First-principles data

Calculations on orthorhombic CdNi₂ in No. 62 with PBEsol+DMFT yield a largest lasting magnetic moment of any d shell in the paramagnetic regime of 0.227 μ_B, a max. instantaneous d moment of 0.969 μ_B and a quasiparticle mass enhancement of 2.017.

Calculations on rhombohedral LaFeO₃ in No. 167 with PBEsol yield a net magnetization of 0.6 μB per atom. In experiments on LaFeO3 (orthorhombic perovskite, Pnma), the saturation moment per atom is 0.0088 μB (single crystal, in a saturating field, weak ferromagnetic moment of canted antiferromagnet, bulk).

With PBEsol+DMFT, we obtain for ScNi2TaO6 in R3 a largest lasting magnetic moment of any d shell in the paramagnetic regime of 1.851 μ_B and a max. instantaneous d moment of 1.898 μ_B.

Calculations on tetragonal rutile VO₂ ([110], [001] shear strain component = +3.38%) with PBEsol yield a net magnetization of 0.3 μB per atom.

With HSE06, we obtain for hexagonal PuGe₂ in No. 191 (remark: not the ground state; doubtful: the cell isn't fully relaxed) a net magnetization of 1.7 μB per atom.

Calculations on orthorhombic Ta₃Nb₂Ni in No. 65 (at the lattice parameters of Ta₃V₂Ni) with SCAN+rVV10 yield a calculated Eg of 0.0 eV.

Calculations on tetragonal ZrPt₈ in No. 139 with r2SCAN yield a cell volume per atom of 16 Å^3/atom.

With r2SCAN, we obtain for orthorhombic LiAgScAlSe₄ in No. 39 a cell volume per atom of 25 Å^3/atom.

With r²SCAN+rVV10, we obtain for trigonal Mo₂SSe₂Te in No. 156 (+3% (0001) biaxial strain) (remark: doubtful: the gap is so narrow that the bands may be crossed or inverted) a calculated smallest direct gap of 0.443 eV.

Calculations on tetragonal BaMgNi₅P₂ in No. 123 (uniaxially strained by +1% along [110], zero transverse strain) with LDA yield a density of states within about 0.2 eV of the Fermi energy of 0.676 states/eV per atom.

With MACE-MPA-0 (machine-learned potential), we obtain for Ag2CuPS4 in Aem2 a Hill shear modulus of 16.86 GPa, an E_VRH of 45.95 GPa, a highest Gamma-point phonon wavenumber of the calculated cell of 465.0 1/cm, an E − E(I4̄ ordering) of -0.344 meV/atom, a νH of 0.363 and a longitudinal sound velocity vl (polycrystalline) of 4.197 km s⁻¹.

Calculations on tetragonal MnCu₅As in No. 123 (under 20 GPa) with r²SCAN+rVV10 yield a density of states within about 0.2 eV of the Fermi energy of 0.439 states/eV per atom, an electron spin polarization in an energy window around EF of -21.25 % and a highest spin magnetic moment among all atomic sites of 3.875 μ_B.

With r2SCAN, we obtain for tetragonal MgPd₄Zn₃ in No. 123 a density of states within about 0.2 eV of the Fermi energy of 0.216 states/eV per atom, a Hill shear modulus of 62.20 GPa, an E_VRH of 163.1 GPa, an elastic tensor component C11 of 213.2 GPa, an elastic tensor component C12 of 103.9 GPa and an elastic tensor component C13 of 122.1 GPa.

Calculations on Mo3Au in Pm-3n with PBEsol yield a density of states within about 0.2 eV of the Fermi energy of 0.689 states/eV per atom.

With GFN1-xTB (tight binding), we obtain for rhombohedral Pt₂S₃ in No. 166 (under 3 GPa) a density of states within about 0.2 eV of the Fermi energy of 0.270 states/eV per atom.

With r2SCAN, we obtain for monoclinic K₂NiPbO₄ in No. 10 (ferromagnetic (010) sheets with alternating magnetization) a highest spin magnetic moment among all atomic sites of 1.676 μ_B and an energy with respect to the ferromagnetically initialized state of 0.49 meV per Ni atom.

Calculations on trigonal GaPbIO₆ in No. 149 with PBEsol yield an elastic tensor component C13 of 60.79 GPa, an elastic tensor component C33 of 116.0 GPa, an elastic tensor component C44 of 42.31 GPa, a νH of 0.310, a longitudinal sound velocity vl (polycrystalline) of 4.944 km s⁻¹ and an aggregate shear-wave velocity VS of 2.595 km s⁻¹.

Calculations on RhGa2 in P4/mmm with PBEsol yield an enthalpy of formation of -0.5 eV/atom.

Calculations on CuGa4AlTe8 in P-42m (-1.5% uniaxial strain along [001]) with Hartree-Fock yield an E_onset (α = 10 μm⁻¹) of 6.396 eV, an optical reflectivity at a wavelength of 589 nm of 14.77 %, an optical constant n at 589 nm of 2.249, an absorption index k at 589 nm of 0.000, an optical constant n at 193 nm of 3.149 and an absorption index k at 193 nm of 0.178.

With r2SCAN, we obtain for VCu in Pm-3m a density of states within about 0.2 eV of the Fermi energy of 0.780 states/eV per atom and an average Fermi velocity of 2.137 10⁵ m/s.

With optB88-vdW, we obtain for rhombohedral CdZnTe₂ in No. 160 (-2% (0001) biaxial strain) a strain energy Es of 5.895 meV/atom and an average in-plane stress (σxx + σyy)/2 (tensile > 0) of -1.489 GPa.

Calculations on orthorhombic Ti₃Ni₄Ge₂Si₂ in No. 71 (-2% (001) biaxial strain) with r2SCAN yield a density of states within about 0.4 eV of the Fermi energy of 0.509 states/eV per atom, a strain energy Es of 13.12 meV/atom and an average in-plane stress (σxx + σyy)/2 (tensile > 0) of -7.946 GPa.

With PET-OMat-S (machine-learned potential), we obtain for rhombohedral BaMgZn₂ in No. 160 an elastic tensor component C44 of 6.67 GPa, a νH of 0.290, a longitudinal sound velocity vl (polycrystalline) of 3.111 km s⁻¹, an aggregate shear-wave velocity VS of 1.692 km s⁻¹ and a Debye temperature derived from elastic moduli of 184.7 K.

Calculations on SiBr4 in I-43m (at 1 GPa) with r²SCAN+D3(BJ) (remark: doubtful: two programs disagree under rev-vdW-DF2) yield an effective mass of electrons of 1.08 m0.